When the (10-16) surface plane of hexagonal ScNi2Ga [P63/mmc] (spin-paired calculation) is calculated with r2SCAN, the surface energy γ is 1.69 J m⁻². We ran r²SCAN+U+rVV10 on the (111) surface of PdNb2O6 [C2/c] (remark: perhaps lowered by a distortion) and found that its surface energy γ is 0.85 J m⁻². We ran r2SCAN on the (11-20) surface plane of rhombohedral Sr7ZnAl12O24Se2 [R3m] and found that its surface energy γ is 1.22 J m⁻². We ran r²SCAN+rVV10 on the (211) surface plane of tetragonal BaAu2Bi4 [P42/mnm] (remark: perhaps lowered by a distortion) and found that its surface energy γ is 0.54 J m⁻². We ran r²SCAN+rVV10 on the (0001) surface plane of hexagonal Ti3GeC2 [P63/mmc] and found that its surface energy γ is 2.71 J m⁻². We ran r2SCAN on the (100) surface plane of triclinic Ca16CoSi7O32 [P1] and found that its surface energy γ is 1.00 J m⁻². When the (013) surface plane of orthorhombic Y2Pd5Zn5 [Pmmm] is calculated with r2SCAN, the surface energy γ is 1.31 J m⁻². We ran r2SCAN on the (001) surface plane of monoclinic La16OsO16Se3S8 [Cm] and found that its surface energy γ is 0.76 J m⁻². When the (001) surface plane of tetragonal AgZn2InTe4 [I-42m] is calculated with r²SCAN+rVV10, the surface energy γ is 0.47 J m⁻². When the (001) surface plane of monoclinic RbKCO3 [P21/c] is calculated with r2SCAN, the surface energy γ is 0.32 J m⁻². We ran r²SCAN+rVV10 on the (118) surface plane of tetragonal Cd5OS4 [I-4m2] and found that its surface energy γ is 0.73 J m⁻². When the (123) surface plane of orthorhombic AgSn2Se3 [Immm] is calculated with r²SCAN+rVV10, the surface energy γ is 0.45 J m⁻². When the (2-1-12) surface plane of trigonal PrTiSbO6 [P312] is calculated with r2SCAN, the surface energy γ is 1.08 J m⁻². We ran r2SCAN on the (101) surface of Cu2In2Se3S [C2] and found that its surface energy γ is 0.48 J m⁻². When the (001) surface plane of orthorhombic BaSrCuSi [Amm2] is calculated with r2SCAN, the surface energy γ is 0.33 J m⁻². When the (011) surface plane of orthorhombic MgB7 [Imma] is calculated with r²SCAN+rVV10, the surface energy γ is 3.00 J m⁻².